{"compound": "Ir (iridium)", "space_group": "No. 225", "system": "Os replacing Ir at the coherent twin interface with (111) twin plane", "method": "RPBE on r2SCAN geometries", "remark": "not checked against measurements", "segregation energy at the site closest to the fault plane (negative = bound) [eV]": -0.032}
{"compound": "Ru (ruthenium)", "space_group": "No. 194", "system": "Ir solute atom at an Ru lattice site near the I1 SF on (0001)", "method": "PBEsol on r2SCAN geometries", "remark": "not checked against measurements", "segregation energy at the site closest to the fault plane (negative = bound) [eV]": -0.079}
{"compound": "Si (silicon)", "space_group": "No. 227", "system": "interstitial Ag at the (111) extrinsic stacking fault, charge +1", "method": "PBEsol on rescaled r2SCAN geometries (VASP)", "remark": "not checked against measurements", "E_seg at the lowest-energy site in or beside the fault (negative means bound) [eV]": -0.196}
{"compound": "TiN (titanium nitride)", "space_group": "No. 225", "system": "substitutional C on the N site at the maximum of the generalized stacking fault energy (GSFE) curve for 1/2[1-10] slip on the (110) plane", "method": "RPBE on r2SCAN geometries", "remark": "not checked against measurements", "segregation energy at the site closest to the fault plane (negative = bound) [eV]": 0.467, "segregation energy at the lowest-energy site near the fault (negative = bound) [eV]": -0.068}
{"compound": "BAs (boron arsenide)", "space_group": "No. 216", "system": "Si replacing As at the coherent twin interface with (111) twin plane, a rotation twin, charge -1", "method": "r2SCAN (VASP)", "remark": "not checked against measurements; uncertain by about 0.005 eV from the potential step across the fault", "dopant segregation energy at the site closest to the fault plane, taken from the side of the polar fault with the lower dopant energy, negative values meaning segregation is favored [eV]": 0.013, "dopant segregation energy at the most favorable site near the fault, taken from the side of the polar fault with the lower dopant energy, negative values meaning segregation is favored [eV]": -0.006}
{"compound": "Rh (rhodium)", "space_group": "No. 225", "system": "S replacing Rh at the coherent twin interface with (111) twin plane", "method": "r2SCAN", "remark": "not checked against measurements; a lower structure may be missing", "segregation energy at the site closest to the fault plane (negative = bound) [eV]": -0.094}
{"compound": "Os (osmium)", "space_group": "No. 194", "system": "Mo_Os at the (0001) I2 stacking fault", "method": "r2SCAN", "remark": "not checked against measurements; the reference site may not be converged", "segregation energy at the site closest to the fault plane (negative = bound) [eV]": -0.027}
{"compound": "Al3Sc (scandium trialuminide)", "space_group": "No. 221", "system": "Ru substituting for Sc at the (111) antiphase boundary, with a shift of 1/2[1-10]", "method": "RPBE on rescaled r2SCAN geometries (VASP)", "remark": "not checked against measurements; the reference site may not be converged; a lower structure may be missing", "segregation energy at the site closest to the fault plane (negative = bound) [eV]": -0.808}